First-principles data

crystal & case & theory & remark & result \\
\hline
the reaction CH3Br* → CH3* + Br* on Si-terminated ZrSi2(021) (axes c < a < b) & - & harmonic transition-state theory on rev-vdW-DF2 & this method missed its lab check on barriers & log10 of the forward rate constant in s⁻¹ (200 °C) 6.2; log10 of the forward rate constant in s⁻¹ (300 °C) 7.4; log10 of the forward rate constant in s⁻¹ (400 °C) 8.2; log10 of the backward rate constant in s⁻¹ (300 °C, per site at unit coverages) -12.5; log10 of the reaction probability per collision from the gas (300 °C) -3.1 \\
reaction SiH3CH3* → SiH2CH3* + H* on Si-terminated CoSi2(111) precovered with 2.7 Me-amd per nm² & 1.49 nm² cell, Me-amd: N,N'-dimethylacetamidinate & harmonic transition-state theory on RPBE//rev-vdW-DF2 & the layer rearranges into a lower form than its reference; the layer has a lower arrangement that the search missed; counts from the reactant's rearranged layer; the top may be too high, as its layer is in a higher form than the reactant's; the reactant is unbound in this method, so this means little & log10 of the forward rate constant in s⁻¹ (200 °C) -5.6; log10 of the forward rate constant in s⁻¹ (300 °C) -2.8; log10 of the forward rate constant in s⁻¹ (400 °C) -0.8 \\